Calculated properties

rutile-type TiO2–SnO2 superlattice with (001) interfaces, 1 and 1 cation planes in turn, stress-free, space group Cmm2, the ideal rutile cell's axes a ≤ b / r2SCAN+rVV10 (remark: not checked against measurements; the cell is polar, so this may be a frozen ferroelectric's response; undoped rutile TiO2 comes out much too soft) / ionic polarization from formal charges 11.0 μC/cm²